At the rev-vdW-DF2 level, an ordered monolayer of the amine C4H11N (R-NH2 → RNH2*, R = butyl) on bare CoSi2(111), ending in a Si-Co-Si trilayer (4.1 molecules per nm², 2 per cell) (remark: not checked against measurements; not every molecule is bonded to the surface) shows a reaction energy per molecule (from the uncoated surface and the gas, negative if favourable) of -1.04 eV and a reaction energy per area (from the uncoated surface and the gas, negative if favourable) of -4.3 eV/nm². According to r2SCAN, an O atom (bonded to 4 In; 3.04 Å from the defect) (the lower in coupling of 2 such) at an O vacancy holding one H (charge +1; as H on metal; the missing O was bonded to 4 In; nearest metals In at 2.0 Å, In at 2.4 Å, In at 2.5 Å, In at 2.6 Å and In at 3.4 Å) in amorphous In$_{2}$O$_{3}$ (remark: such values missed their lab check; a learned potential made the glass) has a quadrupole coupling C_Q of ¹⁷O of 1.10 MHz and a field-gradient asymmetry η of 0.64. According to rev-vdW-DF2, CCHC(O)O* on Pt(111) has a shortest bond from adsorbate C to surface Pt of 1.97 Å, a shortest bond from adsorbate O to surface Pt of 2.04 Å, a longest C-C bond length within the adsorbate of 1.52 Å, a C-H bond length within the adsorbate of 1.09 Å and a longest C-O bond length within the adsorbate of 1.32 Å. At the transition-state theory with Eckart tunneling on ωB97M-V//ωB97X-D3(BJ) level, the gas-phase abstraction IrH(PF3)4 + Cl → Ir(PF3)4 + HCl (remark: not checked against measurements; in ωB97M-V at 300 °C it's limited by collisions, so only an upper bound; overstated, as the saddle lies below the reactants; strong spin-orbit coupling is left out) shows a log10 of the reaction probability per collision (100 °C, high-pressure limit) of 0.0, a log10 of the reaction probability per collision (200 °C, high-pressure limit) of -0.1, a log10 of the reaction probability per collision (300 °C, high-pressure limit) of -0.2 and a log10 of the reaction probability per collision (400 °C, high-pressure limit) of -0.4. At the DD-PBE0 on HSE06 geometries level, a W-on-Hf substitution neighboring an Al-on-Zr substitution in ordered Hf$_{0.5}$Zr$_{0.5}$O$_{2}$ [Pc] (polar orthorhombic phase, Hf and Zr in alternate (001) planes, charge -1, spin 1, about C1 symmetry, nucleus: O with 1 W at 2.03 Å, 1 Hf at 2.12 Å and 1 Zr at 2.16 Å, 2.03 Å from the atom with the most spin) shows an isotropic ¹⁷O hyperfine coupling a of 2.06 MHz, an axial ¹⁷O hyperfine coupling b (A∥ = a + 2b) of 2.37 MHz, a quadrupole coupling eQVzz/h of ¹⁷O of 2.73 MHz and a net spin on the atom (in its Voronoi cell) of 0.078 electrons. According to r²SCAN+rVV10, a 3-atom Co nanocluster on the Ge(100)-(2×1) surface whose dimer atoms are each terminated by one H (lowest form found, including any reaction with the surface) (remark: this method missed its lab check; an atom lies within the surface; it reacts with the surface, and a lower structure may well be missing; the reference is hcp Co, though this method puts fcc lower) has an energy per atom relative to the bulk metal of 1.49 eV. At the binary-encounter-Bethe (BEB) theory on G0W0 levels//ωB97X-D3(BJ) level, gaseous AlCl(OH2) (name: aquachloroaluminium) (remark: this method missed its lab check) shows a peak total electron-impact ionization cross section of 9.89 Å². At the HISS level, Al$_{2}$SiO$_{5}$/GaN(0001) interface with a nearby oxygen vacancy (3.0 Å into the amorphous Al2SiO5 from interface 1, the Ga face, (0001), of GaN against Al2SiO5, at a site bonded to 1 Al + 1 Si) (remark: one site in one model; includes a wider rearrangement of the stack; not converged with the cell's size; a lower structure may be missing; the same calculation in HSE06 missed its lab check) shows an effective correlation energy U (charge +1) of -1.54 eV. According to HSE06, a Li-on-Zn substitution neighboring a Li-on-Zn substitution in wurtzite zinc(II) oxide [P6$_{3}$mc] (charge -1, spin 1/2, about C1 symmetry, nucleus: Zn with 4 O at 1.93 to 1.99 Å, 3.55 Å from the atom with the most spin) has a quadrupole coupling eQVzz/h of ⁶⁷Zn of -9.22 MHz, a field-gradient asymmetry η of 0.09, a net spin on the atom (in its Voronoi cell) of -0.001 electrons and a net p spin on the atom (in its PAW sphere) of -0.001 electrons. At the r²SCAN+rVV10 level, trisilylamine adsorbed on Si(111), with one Cl on each top Si atom (coverage 0.87 per nm², intact) shows a shortest nonbonded distance from adsorbate N to surface Cl of 3.32 Å. At the optB86b-vdW on r²SCAN geometries level, a Co-on-Si substitution in RuSi (ruthenium monosilicide) [Pm-3m] (remark: not checked against measurements; a structure wasn't relaxed in its final electronic state; may not be converged with the cell's size) shows a solution energy (against bulk Co and bulk Si) of 1.20 eV. According to HSE06 ΔSCF, a Si atom (bonded to 3 Si at 2.33 to 2.34 Å and 1 Ge at 2.38 Å; 2.6 Å from the defect's centre; 0.7 Å into the Si from the interface) at interstitial H (charge -1; 0.5 Å into the Si from the interface) in a stack of pseudomorphic Si0.5Ge0.5 on Si(001) (remark: atoms' shifts narrowly missed their lab check; one small model of the interface; the frozen core made Si's shifts 12% too large in test molecules; includes this model's interface dipole) has a core-level Si 2p binding-energy shift (relative to the mean line inside the Si0.5Ge0.5 without the defect) of -0.50 eV. According to r2SCAN, an H atom (neighbours In at 1.83 Å (which has 4 O); nearest O at 2.66 and 2.69 Å) at interstitial H (charge -1; as H on metal; nearest metals In at 1.8 Å, In at 3.0 Å, Ga at 3.1 Å, Ga at 3.2 Å and Ga at 3.2 Å) in amorphous In-Ga-Zn oxide (In:Ga:Zn = 1:4:1) (remark: such values missed their lab check, which had only other elements; a learned potential made the glass; usually not the lowest form at this charge; includes a lasting rearrangement of the glass) has a quadrupole coupling C_Q of ²H of 0.041 MHz and a field-gradient asymmetry η of 0.05. According to r2SCAN, a Ga atom (bonded to 5 O; 3.98 Å from the defect) at an O vacancy (charge +2; the missing O was bonded to 1 In and 2 Ga; nearest metals Ga at 1.8 Å, In at 1.9 Å, Ga at 2.9 Å, Ga at 3.2 Å and In at 3.7 Å) in amorphous oxide of In and Ga in the atomic ratio 1:1 (remark: such values missed their lab check; a learned potential made the glass) has a quadrupole coupling C_Q of ⁷¹Ga of -22.1 MHz and a field-gradient asymmetry η of 0.07. According to LAK on r²SCAN geometries, an In atom (bonded to 6 O at 2.11 to 2.59 Å) in amorphous InGaZnO_x (In/Ga/Zn molar ratio 3/2/1) (defect-free, quenched sample 6) (remark: such values missed their lab check, which had only other elements; a learned potential made the glass) has a quadrupole coupling C_Q of ¹¹⁵In of 177 MHz. According to PBEsol, the band of the antisymmetric C-H stretch of CH3 bonded to N (the higher in wavenumber of 2 such; one mode per cell) at the reacting site after the step SiMe3(NMe2) → SiMe3* + NMe2* on bare monoclinic ZrO$_{2}$ (-111) slab (1.3 nm² cell) (remark: such values missed their lab check in r2SCAN+rVV10; the product may have lower forms) has a harmonic wavenumber of 2999 cm-1. According to RPBE//rev-vdW-DF2, the reaction MoCp2Cl2* → Mo(cyclo[CCHCHCHCH])CpCl2* + H* on Mo(110) precovered with 6.8 Cl per nm² (1.75 nm² cell) (remark: it binds differently on the clean surface) has an energy of the transition state less that on the clean surface, both relative to the gas of 2.12 eV. According to r2SCAN, a substrate-free layer, 1.14 nm thick, parallel to the (110) plane of WSi$_{2}$ (tungsten disilicide) [I4/mmm] (5 atomic layers, with 5.6 F atoms/nm² adsorbed in an ordered layer on the top face) (remark: magnetic here, unlike the bulk, perhaps spuriously) has a height of F above the film's highest atom of 1.94 Å and a shortest distance from adsorbed F to W of 1.94 Å. At the PBEsol on r²SCAN+rVV10 geometries level, a free-standing (110)-cut membrane of rutile-structured TiO$_{2}$ (P42/mnm) comprising 6 cationic layers (2×1 cell, bare, doped with 1 Hf for Ti per 38 Å² cell, dopants in the outermost cation layer) (remark: not checked against measurements) shows a solution energy (taking up monoclinic HfO2 and giving off rutile TiO2) of 0.656 eV per Hf and a change on doping in the vacuum-level step (face near the dopants minus far face) of 0.20 eV. At the LAK on r²SCAN geometries level, an O atom (bonded to 1 In and 2 Ga; 3.60 Å from the defect) at interstitial H (charge +1; as a hydroxyl; nearest metals Ga at 2.4 Å, In at 2.6 Å, Zn at 2.7 Å, Ga at 2.9 Å and Zn at 3.4 Å) in reduced-density amorphous InGaZnO$_{4}$ (ρ = 5.24 g cm⁻³) (remark: such values missed their lab check; a learned potential made the glass) shows a quadrupole coupling C_Q of ¹⁷O of 4.80 MHz. According to optB88-vdW//rev-vdW-DF2, the reaction Al(CH3CH(CH2)CH3)2* + Ni(tmeda)Cl2* → Al(CH3CH(CH2)CH3)2Cl* + Ni(tmeda)Cl* on Al/Ni-terminated NiAl(110) (tmeda: tetramethylethylenediamine) (remark: the same calculation in rev-vdW-DF2 missed its lab check; the path may rise further; only an estimate, as no saddle converged; further bonds break past the saddle) has an activation barrier from the separately adsorbed reactants of 0.24 eV. At the PBEsol on rescaled r²SCAN geometries level, He migration by the interstitial mechanism in Ti2AlC [P63/mmc] (remark: not checked against measurements) shows a migration barrier for diffusion within the (001) plane (without zero-point energy) of 0.32 eV and a migration barrier for diffusion within the (001) plane (with zero-point energy from r2SCAN) of 0.32 eV. At the PBEsol level, the band of the twist of CH2 bonded to O and Ru (mixed with the rock of CH2 bonded to O and Ru; one mode per cell) at the reacting site after the step OMe* → H2C=O* + H* (earlier: OMe is adsorbed alone) on Ru(0001) with no preadsorbed species (1.0 nm² cell) (remark: not checked against measurements; the product may have lower forms) shows an infrared intensity (per cell, field normal to the surface) of 0.0 km/mol. According to BEEF-vdW on rev-vdW-DF2 geometries, an ordered monolayer of the aminosilane C12H29NSi (O-H* + R-SiMe2(NMe2) → O-SiMe2R* + HNMe2, R = octyl) on hydroxylated rutile SnO2(110), with 4.7 terminal OH and 4.7 bridging OH per nm² (2.33 molecules per nm², 1 per cell) (remark: not checked against measurements; sensitive to the slab's thickness) has a reaction energy per molecule (from the uncoated surface and the gas, negative if favourable) of -1.01 eV.